CuSnF$_{6}$ [P$\bar{1}$, triclinic], uniaxial strain ε = -4.5% along [010]
functional: PBEsol+DMFT
largest long-lived d-shell local moment in the paramagnetic state: 0.970 μ_B
highest instantaneous on-site magnetic moment of the d electrons: 0.987 μ_B

HfAgSi [P$\bar{6}$m2, hexagonal]
functional: rev-vdW-DF2
density of electronic states g(E) within roughly 0.2 eV on either side of the Fermi level: 0.552 states/eV per atom
Fermi-surface average of v$_{F}$: 2.799 10⁵ m/s